Calculated properties

| Crystal | Space group | Case | Method | Remark | Result |
|---|---|---|---|---|---|
| Ga₂Al₃NP₄ | P1 | - | HSE06 | - | density 3.325 g/cm^3; nearest-neighbor distance averaged over all atoms 2.145 angstrom; lattice parameter a 5.240 angstrom; lattice parameter b 6.402 angstrom; cell parameter along the c axis 6.403 angstrom; average Al nearest-neighbor distance 1.928 angstrom |
| Pd₂Te₃ | P3̄m1 | neutral interstitial Te, 30-atom supercell, Te-rich conditions | TM | doubtful: it includes the strain energy of another functional's geometry | formation energy 1.01 eV |
| CdO (cadmium oxide) | Fm3̄m | N substitutional on O, on 1 of 16 sublattice sites | SevenNet-l3i5 (machine-learned potential) | - | substitution energy E_sub 4.01 eV |
| MoHfCN | P31m | W substitutional on Mo (3-fold site), on 1 of 9 sublattice sites | PBEsol | - | substitution energy E_sub 0.12 eV |
| Pd₃Pt₄Ir | C2/m | Au substitutional on Pd (next to 4 Pd and 8 Pt), on 1 of 12 sublattice sites | PET-OMat-S (machine-learned potential) | - | substitution energy E_sub 0.23 eV |
| Hg₃Pb₃SeTe₄S | Cm | - | PET-OMAD-S (machine-learned potential) | - | bulk elastic modulus 29 GPa |
| Ba6AlIn3O12 | Amm2 | - | MACE-MPA-0 (machine-learned potential) | - | atomic volume 17.4 Å3/atom |
| Hf3GeN2 | P63/mmc | neutral Hf vacancy (6-fold site), 48-atom cell | PBEsol | - | density of states within about 0.4 eV of the Fermi energy 0.330 states/eV per atom |
| NbTi₂Si₂ | P4/mbm | Mn substitutional on Ti, on 1 of 12 sublattice sites | r2SCAN | - | lattice parameter a 6.691 angstrom; cell parameter along the c axis 3.413 angstrom; mean distance between the dopant and its 6 nearest neighbours 2.580 angstrom; ΔV/V (per-atom volumes) -0.399 % |
| ordered Cd₀.₆Zn₀.₄S | Imm2 | (100) facet, 7.9-Å-thick slab | LDA | - | VBM depth below vacuum 6.06 eV |
| MoNaCl₆ | R3̄ | neutral vacancy on the Na sublattice, 32-atom supercell, elemental reference states | MS-B86bl | doubtful: it includes the strain energy of another functional's geometry | formation energy 3.00 eV |
| YPSe₄ | P1̄ | - | rVV10 | - | ΔE_f -0.80 eV per atom |
| IrIn2O6 | Pnnm | neutral O vacancy (next to 1 Ir), 36-atom cell | r2SCAN | - | density of states within about 0.4 eV of the Fermi energy 0.517 states/eV per atom |
| Sn₂Pb₆Se₃Te₅ | Amm2 | neutral interstitial Pb, supercell size: 32 atoms | LAK | - | calculated HOMO-LUMO energy gap ΔE_HL 0.000 eV |
| wurtzite-stannite CdCu₂SiS₄ | - | Nb substitutional on Cd, on 1 of 4 sublattice sites | PBEsol | - | cell spin magnetic moment 1 μB; maximum local spin moment 0.568 μB |
| NbTlNa₂O₄ | I4̄2m | (100) facet, 5.9-Å-thick slab | r2SCAN | - | E_vac − E_CBM 3.13 eV |
| NbAgCs₂S₄ | Fddd | (010) facet, 17.6-Å-thick slab | LDA | - | E_vac − E_CBM 3.12 eV |
| NiRu₂Ti | P4/mmm | - | HSE06 | - | density of states within about 0.4 eV of the Fermi energy 0.686 states/eV per atom |
| NbCu2 | - | (110) film, about 10 Å thick ({100} on the underlying cubic axes) | HSE06 | - | density of states within about 0.2 eV of the Fermi energy 0.553 states/eV per atom |
| CaTeO₄ (calcium tellurate) | Pbcn | Y substitutional on Ca, on 1 of 8 sublattice sites | HSE06 | doubtful: the cell isn't fully relaxed | calculated largest eigenvalue gap in the neighborhood of the Fermi level 4.076 eV; calculated HOMO-LUMO energy gap ΔE_HL 0.000 eV |
| MnCa₃N₃ | Cmcm | neutral vacancy on the N sublattice (6-fold site), 56-atom supercell, elemental reference states | LDA | doubtful: it includes the strain energy of another functional's geometry | formation energy 4.10 eV |
| TaZr₂S₆ | - | neutral Ta antisite on the Zr site in a sheet, 27-atom supercell, elemental reference states | PET-MAD-S 1.6 (machine-learned potential) | - | formation energy 2.13 eV |
| BaCaF2 | R-3m | (10-10) surface, 6.3 Å film | r2SCAN | doubtful | electron work function 2.34 eV |
| GeSiO4 | Cm | B substituting for Ge, 16.7% B | r2SCAN | - | cell spin magnetic moment 1 μB; maximum local spin moment 0.394 μB |
| Co₄Rh₂Ir | C2/m | - | PBEsol | without LO-TO splitting | highest Γ-point phonon frequency 258 cm⁻¹ |
| In5GaP4Sb2 | Cm | - | MS-PBEl | doubtful: it includes the strain energy of another functional's geometry | ΔE_f -0.14 eV per atom |
| Pt₃U | P6₃/mmc | (101̄0) facet, 9.8-Å-thick slab | PBEsol | - | electron work function 3.95 eV |
| Al₃CuMoNb | P6₃mc | - | HSE03 | - | density of states within about 0.4 eV of the Fermi energy 0.297 states/eV per atom |
| ZnAg₂Sc | P4mm | (110) facet, 4.7-Å-thick slab | r2SCAN | - | nearest-neighbor distance averaged over all atoms 2.757 angstrom; geometric slab thickness excluding atomic radii 2.966 angstrom; shortest nearest-neighbor distance 2.709 angstrom |
| PtPd3 | P-6m2 | (11-20) surface, 8.2 Å film | optB88-vdW | doubtful | density of states within about 0.2 eV of the Fermi energy 2.189 states/eV per atom |
| HfPtPd2 | Cmcm | (001) surface, 4.6 Å film | HSE12s | doubtful: it includes the strain energy of another functional's geometry | specific surface energy 1.65 J/m^2 |
| PdCu₁₅Sr₁₆ | P6̄m2 | - | BEEF-vdW | - | density of states within about 0.4 eV of the Fermi energy 0.584 states/eV per atom |